{"compound": "clean Co(0001) surface versus an a-SiO2 surface with 4.1 OH groups per nm²", "system": "initial uptake of trichloro(cyclopentadienyl)hafnium with no inhibitor, precursor pressure at the surface 10 Pa", "method": "transition-state theory on rev-vdW-DF2//r2SCAN+rVV10 (no better than guessing on published processes)", "remark": "this method missed its lab check on sticking probabilities; first steps on ideal surfaces, not a film's selectivity; one patch of a glass that a learned potential made; the limits are for a further step that takes 1 s or no time; the slab has a lower form; this approach missed its lab check on selectivity; uptake on Co(0001) may be too high; uptake on SiO2 may be too low", "lower bound on the orders of magnitude by which uptake is faster on Co(0001) than on SiO2 at 350 °C": 2.4, "log10(uptake rate on Co(0001) / uptake rate on SiO2) at 350 °C, upper limit": 3.6}